Compound, Symmetry, Case, Method, Volume [Å³ per atom]
FeSi, Pm-3m, -2% biaxial strain in the (111) plane, LAK, 10
tetragonal intermetallic PdAuIn2, "P4/mmm, no. 123", at 10 GPa, DFT-PBEsol, 17